Computed values

AlF$_3$(10$\bar{1}$4) (R$\bar{3}$c)/SnO$_2$(110) (P4$_2$/mnm) heterojunction, lattice match 3 by r2SCAN+rVV10 with HSE06 band edges → valence offset (film less substrate) -2.79 eV, conduction offset (film less substrate) 5.10 eV